DFT results

## a Ge dangling bond (backed by two Si and one Ge) near the interface of SiO2 on relaxed Si0.5Ge0.5(001), 0.9 Å into the Si0.5Ge0.5 from interface 1, total charge 0, reaction: Ge• + H2S → Ge-SH + H
HSE06 results
remark: one path at one site in one model; the released atom ends up bonded, not free; r2SCAN's zero-point terms may not suit the hybrids; not checked against measurements
energy of the transition state relative to the neutral dangling bond alone and H2S in the gas: 1.22 eV